First-principles data

Within one-shot HSE06 on r2SCAN+rVV10 orbitals and geometries, a free-standing (112) film of 8 cation layers cut from tetragonal (P42/nmc) Hf0.5Zr0.5O2 (indexed on a 3.6 × 3.6 × 5.2 Å cell, Hf and Zr in alternate planes, with 3 NH3 taken up on each face per 37 Å² cell) (remark: not checked against measurements; it may have no barrier to the lower form; rough, as the bare film leaves this phase; only metastable) is found to have an energy change from the bare film (per NH3 taken up, negative if favorable) of -0.702 eV.
Within PBEsol on r2SCAN+rVV10 geometries, a free-standing (011) film of 8 cation layers cut from polar orthorhombic (Pca21) ZrO2 (polar axis c, with 1 × (O²⁻ added on the positive face and O²⁻ taken off on the negative face) per 38 Å² cell) (remark: not checked against measurements; includes the effect of the field from its faces' net charge; it may have no barrier to the lower form; rough, as the bare film leaves this phase; only metastable) is found to have an energy change from the bare film (per pair of charges put on the faces, negative if favorable) of 1.912 eV.
a free-standing (111) film of 5 cation layers cut from cubic (Fm-3m) HfO2 (with 4 H2O taken up on each face per 44 Å² cell) was studied in r2SCAN+rVV10 (remark: this method missed its lab check; the film left that phase as it relaxed, and what it became depends on the search; the bare film was held to its symmetry), where its energy change from the bare film (per H2O taken up, negative if favorable) equals -1.271 eV.